First-principles data

DFT-PBE predicts that Ir₂MgMn₅ (space group Amm2) (remark: doubtful) has a net magnetic moment of 0.8 μB/atom.

PBEsol+U gives MnNiO₆Ti₂ (space group R3) a net magnetic moment of 0.3 μB/atom.

PBE+U predicts that O₄TiV (space group Cmmm) (-1.6% biaxial strain in the (100) plane) has a net magnetic moment of 0.2 μB/atom.

DFT-PBE gives Cu₂NiRu (space group Cm) a net magnetic moment of 0.1 μB/atom.

DFT-PBE gives FeMnNiPd (space group Pmmm) a net magnetic moment of 1.9 μB/atom.

rSCAN predicts that MgCo2 (space group P63/mmc) (spins ferromagnetic) has a net magnetic moment of 1.0 μB/atom.

DFT-r2SCAN gives Cu₂HfO₄V (space group P4/mmm) (at 16 GPa) a net magnetic moment of 0.3 μB/atom.

PBE+U predicts that Fe₃NiO₆ (space group Pc) has a net magnetic moment of 0.0 μB/atom.

DFT (LDA) gives AlFeLa₂O₆ (space group P4/mmm) a net magnetic moment of 0.2 μB/atom.

DFT-r2SCAN predicts that AgAl₂Co (space group P4/mmm) (-2% biaxial strain in the (001) plane) has a net magnetic moment of 0.1 μB/atom.

DFT (LDA) gives Co₂Ni₆Pd₃Pt (space group Pmm2) a net magnetic moment of 0.8 μB/atom.

DFT-PBEsol predicts that NiPd (space group R3̄m) (on the lattice of CoNi) has a net magnetic moment of 0.5 μB/atom.